Within r2SCAN on HSE06 geometries, the Se_Si–Vac_Si pair in diamond cubic Si (Fd3̄m, no. 227) (charge 0, spin 1, about C3v symmetry, nucleus: Si with 4 Si at 2.35 to 2.37 Å, 2.37 Å from the atom with the most spin, mean of 6 alike) (remark: the ground state is unsure; the isotropic part lacks core polarization) is found to have a ²⁹Si isotropic hyperfine coupling constant of -11.8 MHz and a ²⁹Si anisotropic HFCC A_aniso (A∥ = A_iso + 2A_aniso) of -2.25 MHz.

C at the Σ11 (113)[1-10] symmetric tilt grain boundary in bcc Mo (interstitial, 3.04 solute atoms per nm²) was studied in r²SCAN, where its closest C-Mo approach equals 2.18 angstrom, its Bader charge of the C solute equals -1.57 e and its dilation normal to the GB plane relative to the clean GB equals 0.05 angstrom.

Within transition-state theory on rev-vdW-DF2//r2SCAN+rVV10, the reaction HfCp(NMe2)3 → Hf(C5H5)(NMe2)2* + NMe2* (HfCp(NMe2)3 = (cyclopentadienyl)tris(dimethylamido)hafnium) at a full inhibitor layer of isopropanol (bound by iPrOH → C3H7O* + ½ H2; 3.8 per nm²) on Ru(0001) (clean surface) (1.57 nm² slab cell, gas phase at 10 Pa) (remark: not checked against measurements; from a constrained structure, not a true saddle; the final products' energy is unknown; the inhibitors move aside, over an unknown barrier; with estimated vibrations) is found to have a log10 of the net rate per site in s⁻¹ at 150 °C, ignoring competing reactions of -32.5, a log10 of the net rate per site in s⁻¹ at 250 °C, ignoring competing reactions of -27.6 and a log10 of the net rate per site in s⁻¹ at 350 °C, ignoring competing reactions of -24.3.

the gas-phase dissociative electron attachment e⁻ + Sb(OMe) → Sb + OCH3⁻ was studied in CCSD(T)//ωB97X-D3(BJ) (remark: not checked against measurements), where its thermochemical threshold E_th(0 K) equals 0.91 eV.

Within optB88-vdW//rev-vdW-DF2, the reaction OSiO* → SiO* + O* on Si-terminated NiSi2(111) (remark: not checked against measurements) is found to have an energy of reaction with all species adsorbed separately of 1.31 eV.

Within B2GP-PLYP-D3(BJ)//ωB97X-D3(BJ), the gas-phase dissociative ionization e⁻ + Pt(acac) → Pt + acac⁺ (rearranged) + 2 e⁻ (acac: acetylacetonato) (remark: not checked against measurements; a ground state's spin is unsure) is found to have a thermochemical threshold E_th(0 K) of 11.28 eV.

Within HSE06 (partly with r2SCAN force constants) + T-matrix and Boltzmann transport, Ge_In in bixbyite In₂O₃ (Ia3̄, no. 206) (In site with S₆ symmetry, charge state +1, free-carrier scattering neglected) (remark: the same calculation in r2SCAN missed its lab check on dopants that give free carriers; the defect's scattering is probably a little low) is found to have a κ_ph (T = 300 K, n_def = 1 × 10¹⁷ cm⁻³) of 12.8 W m⁻¹ K⁻¹, a lattice thermal conductivity at 300 K for a defect concentration of 1 × 10¹⁸ cm⁻³ of 12.8 W m⁻¹ K⁻¹, a lattice thermal conductivity at 300 K for a defect concentration of 1 × 10¹⁹ cm⁻³ of 12.7 W m⁻¹ K⁻¹, a lattice thermal conductivity κ_L (300 K, 1e20 defects/cm³) of 12.2 W m⁻¹ K⁻¹ and a k_L (300 K, defect conc. 1e21 cm⁻³) of 9.83 W m⁻¹ K⁻¹.

Within r²SCAN, a Zn atom (bonded to 4 O; 3.59 Å from the defect) at an O vacancy (charge +2; the missing O was bonded to 1 Ga and 3 Zn; nearest metals Zn at 1.8 Å, Zn at 2.3 Å, Zn at 2.3 Å, Ga at 2.3 Å and Ga at 3.2 Å) in amorphous In-Ga-Zn oxide (In:Ga:Zn = 1:1:4) (remark: not checked against measurements; a learned potential made the glass; includes a lasting rearrangement of the glass; without the cell's charged background, about 0.2 eV higher per unit of positive charge; with the core hole its sign may differ) is found to have an initial-state Zn 1s core-level shift (CLS) from the mean Zn binding energy in the defect-free film of -0.29 eV and a defect-induced initial-state shift in the Zn 1s binding energy of the same atom of -0.14 eV.

Within transition-state theory on optB88-vdW//r2SCAN+rVV10 (no better than guessing on published processes), the initial uptake of tetrakis(dimethylamido)zirconium after the inhibitor (dimethylamino)trimethylsilane (100 Pa; a layer with a one-molecule gap in each cell wherever it stays) on bare TiN(100) versus hydroxylated monoclinic ZrO2(-111), with 4.5 bridging OH per nm² (precursor partial pressure 10 Pa) (remark: r2SCAN+rVV10 missed its lab check on sticking probabilities; first steps on ideal surfaces, not a film's selectivity; this approach missed its lab check on selectivity) is found to have a log₁₀(r(TiN(100))/r(ZrO₂)), T = 150 °C of 2.9.

Within r2SCAN+rVV10, the reaction [C2H3O2]* + Hf(OiPr)4 → OiPr* + [C2H3O2]Hf(OiPr)3 (Hf(OiPr)4 = tetraisopropoxohafnium) at a full inhibitor layer of acetic acid (bound by AcOH + OH* → C2H3O2* + H2O; 3.4 per nm²) on a-SiO₂ with an OH site density of 4.1 sites/nm² (1.45 nm² supercell) (remark: not checked against measurements; one patch of a glass that a learned potential made; the slab has a lower form) is found to have a final-state energy with products adsorbed, relative to reactants at infinite separation of -1.56 eV and an overall reaction energy, separated reactants to separated products of -0.27 eV.

Within RPBE//rev-vdW-DF2, H* on Cl-precovered, Al/Ni-terminated NiAl(110) (8.5 Cl/nm²) (surface cell area 0.94 nm²) (remark: the same calculation in rev-vdW-DF2 missed its lab check on clean surfaces) is found to have an E_form (ref. H₂(g)) of 0.40 eV and a ΔE_ads relative to the clean surface (positive = weaker adsorption) of 0.57 eV.

CCN on the (111) surface of iridium was studied in r2SCAN+rVV10//rev-vdW-DF2 (remark: the same calculation in rev-vdW-DF2 missed its lab check), where its reaction energy to form it from the gases CH₄, NH₃ and H₂ equals 4.03 eV.

Within HSE06 (relaxed in HSE06), a molecule of O₂ occupying an interstice in an amorphous oxide of In and Zn in the atomic ratio 1:2 (cavity-adjacent position occupied in the 0 charge state by spin-triplet O₂, both O atoms uncoordinated by metal) (remark: a learned potential made the glass; not checked against measurements, and a related check on crystals missed; one site in one model) is found to have a correlation energy U of -0.15 eV.

The reaction [C4H7O]* + MoF6 → F* + [C4H7O]MoF5* at a full inhibitor layer of butanal (bound by butanal → C4H7O* + ½ H2; 5.6 per nm²) on TiN (100), bare (1.78 nm² slab cell, gas phase at 10 Pa) was studied in transition-state theory on optB88-vdW//r2SCAN+rVV10 (remark: not checked against measurements; from a constrained structure, not a true saddle; the adsorbed precursor is ionized, so this holds only at about one per cell; the top may be a constrained point on the way into the layer; with estimated vibrations), where its lg(k/s⁻¹) for the reaction starting from the adsorbed state, 400 °C equals 2.5.

absorbed moisture (a single H2O, molecular or as two -OH groups) in amorphous indium-gallium-zinc oxide with a metal atom ratio of 1:2:1 (at a site beside a void where it rests at charge 0 as two hydroxyls, with O bonded to Ga at 1.88 Å, In at 2.18 Å, and O bonded to Ga at 1.90 Å, In at 2.33 Å) was studied in DD-PBE0 (remark: a learned potential made the glass; not checked against measurements, and a related check on crystals missed; one site in one model), where its relative energy of the two-OH form (intact molecule taken as zero) equals -0.68 eV.

gaseous TiF4(NCMe) (name: (acetonitrile)tetrafluorotitanium) was studied in ωB97X-D3(BJ), where its centre-to-ligand Ti–F distance equals 1.756 angstrom, its d(Ti–N) equals 2.343 angstrom, its smallest F–Ti–F valence angle equals 99 °, its ∠(F–Ti–F)_max equals 118 °, its smallest F–Ti–N bond angle equals 81 ° and its largest fluorine–titanium–nitrogen bond angle equals 180 °.